* ZrB2 (No. 191), tin impurity atoms dissolved, rich limits from the elemental reference phases or the onset of spontaneous vacancy formation, neglecting secondary compound phases: optB86b-vdW on r2SCAN geometries (remark: the same calculation in r2SCAN missed its lab check; may not be converged with the cell's size; this route is in doubt) activation energy for Zr-vacancy-mediated diffusion at equilibrium under Zr-rich conditions, referenced to the most stable site 11.26 eV, equilibrium Ea for Zr-vacancy-assisted diffusion from the ground-state site, B-rich 6.82 eV